Calculated properties

r2SCAN+rVV10 run on ZnSnO3 (amorphous), reaction Zn-O + HCl → Zn-Cl + H-O of one molecule with one Zn-O bond, at one 2 Å bond picked for a low transition state and for a low product, with the attacked Zn bonded to 4 O, and the leaving O to 1 Zn and 2 Sn at angles of 102° and 117° to the bond, before the molecule comes (remark: a learned potential made the glass) finished: Bader charge of the attacked Zn = 1.34 e, Bader charge of the leaving O = -1.28 e
RPBE + harmonic transition-state theory on rescaled rev-vdW-DF2 geometries and vibrations run on inward diffusion of S at the Nb(110) surface, 1.6 S atoms/nm², from its most stable site on the surface to that up to 2.15 Å deep (remark: not checked against measurements) finished: log10 of the rate constant in s⁻¹ (200 °C) = -17.0, log10 of the rate constant in s⁻¹ (300 °C) = -11.9, log10 of the rate constant in s⁻¹ (400 °C) = -8.3